Compound & Symmetry & Case & Functional & Remark & Substitution energy [eV] \\
\hline
β-lithium orthotantalate & C2/c, No. 15 & point defect Ru$_{Ta}$, substituted fraction x = 1/4 & HSE06 & - & 7.31 \\
cubic TiPtCu$_4$ & F$\bar{4}$3m, No. 216 & point defect Sc$_{Ti}$, substituted fraction x = 1/4 & HSE06 & - & -0.87 \\
monoclinic Ca$_4$O$_3$F$_2$ & C2/m, No. 12 & point defect S$_{O}$ (6-fold site), substituted fraction x = 1/9 & PBEsol & - & 2.62 \\
rhombohedral Pd$_3$AuBi$_2$Sb$_6$ & R$\bar{3}$, No. 148 & point defect Pb$_{Bi}$, substituted fraction x = 1/8 & mBEEF & doubtful: it includes the strain energy of another functional's geometry & 0.12 \\
Re2SSe3 & P-1 & Br substituting for Se (site 2 of 3), 1 in 18 & rev-vdW-DF2 & doubtful: it includes the strain energy of another functional's geometry & 0.77 \\
tetragonal MnFePt$_3$Ni$_3$ & P$\bar{4}$m2, No. 115 & point defect Li$_{Mn}$, substituted fraction x = 1/4 & SevenNet-l3i5 (machine-learned potential) & - & -0.70 \\
Sc4GeCBi & P21/m & Au substituting for Bi, 1 in 4 & HSE06 & - & -0.34 \\
rhombohedral In$_2$Ga$_3$AlN$_6$ & R3, No. 146 & point defect C$_{N}$ (site 4 of 4), substituted fraction x = 1/12 & PBEsol & - & 3.56 \\
Sn3SeTe2 & P-3m1 & As substituting for Se, 1 in 4 & LDA & doubtful: it includes the strain energy of another functional's geometry & 0.73 \\
monoclinic Ge$_6$Si$_5$C$_3$ & Cm, No. 8 & point defect N$_{C}$ (next to 4 Ge), substituted fraction x = 1/6 & PBEsol & - & -0.50 \\
Ti2VIr2CoAl2 & P-4m2 & Ge substituting for Al, 1 in 8 & PET-OMat-S (machine-learned potential) & - & 0.72 \\
Cu2SnCl6 & R3 & O substituting for Cl (site 2 of 2), 1 in 24 & rVV10 & - & 0.66 \\
YScO3 & Pnma & Co substituting for Sc, 1 in 8 & r2SCAN & - & 6.69 \\
tetragonal HgAt$_2$ & P4$_2$/nmc, No. 137 & point defect In$_{Hg}$, substituted fraction x = 1/8 & optB88-vdW & doubtful: it includes the strain energy of another functional's geometry & -0.29 \\
orthorhombic TiGeO$_4$ & Pmmm, No. 47 & point defect Ga$_{Ti}$ (site 1 of 2), substituted fraction x = 1/8 & r2SCAN+rVV10+SOC & - & 5.78 \\
A15 triniobium aluminide & Pm$\bar{3}$n, No. 223 & point defect Cr$_{Al}$, substituted fraction x = 1/16 & PBEsol & - & 0.63 \\
tetragonal ScHfN$_2$ & P4/mmm, No. 123 & vanadium-for-hafnium substitution, substituted fraction x = 1/8 & r2SCAN & doubtful & 1.43 \\
tolovkite (IrSbS) & P213 & F substituting for S, 1 in 8 & PBEsol & - & 0.50 \\
scheelite-type strontium molybdate & - & point defect Ga$_{Mo}$, substituted fraction x = 1/4 & optB88-vdW & doubtful: it includes the strain energy of another functional's geometry & 8.28 \\
tetragonal BaZn$_3$Al$_4$ & P4/mmm, No. 123 & point defect Ge$_{Al}$, substituted fraction x = 1/16 & r2SCAN & doubtful & 0.10 \\
CaMgLa2 & P4/mmm & Zr substituting for Ca, 1 in 8 & HSE06 & - & 1.49 \\
triclinic ordered PbS$_{0.125}$Te$_{0.875}$ & P$\bar{1}$, No. 2 & point defect Sn$_{Pb}$ (site 2 of 4), substituted fraction x = 1/16 & r2SCAN+rVV10 & - & 0.43 \\
MgCd3Zn2O6 & Pm & Al substituting for Zn (site 1 of 2), 1 in 4 & r2SCAN+rVV10 & doubtful: it includes the strain energy of another functional's geometry & -3.42 \\
Zr$_3$AlC$_2$ MAX phase & - & point defect La$_{Zr}$ (6-fold site), substituted fraction x = 1/24 & PBEsol & - & 4.17 \\
Ta2VO6 & P42/mnm & Mo substituting for Ta, 1 in 8 & r2SCAN & not the ground state & 3.39 \\
monoclinic Au (gold) & C2/m, No. 12 & point defect Cu$_{Au}$ (site 2 of 2), substituted fraction x = 1/27 & LDA & doubtful: it includes the strain energy of another functional's geometry & 0.12 \\
4H-NbSe2 & P-6m2 & Al substituting for Nb (site 3 of 3), 1 in 12 & PET-MAD-S 1.6 (machine-learned potential) & doubtful: it includes the strain energy of another functional's geometry & 2.04 \\
trigonal MgPbSnS$_3$ & P3m1, No. 156 & point defect Ge$_{Sn}$, substituted fraction x = 1/4 & PBEsol & - & 0.45 \\
V3Ni & Pm-3n & In substituting for Ni, 1 in 8 & r2SCAN & - & 1.66 \\
monoclinic Ca$_3$Al$_2$Si$_2$ & C2/m, No. 12 & point defect Zn$_{Al}$, substituted fraction x = 1/10 & PBEsol & - & -0.05 \\
BaYF5 & C2/c & Cd substituting for Y, 1 in 4 & SevenNet-0 (machine-learned potential) & - & 9.62 \\
monoclinic ScInGa$_2$O$_6$ & Cm, No. 8 & point defect S$_{O}$ (next to 3 Ga), substituted fraction x = 1/18 & r2SCAN & - & 1.77 \\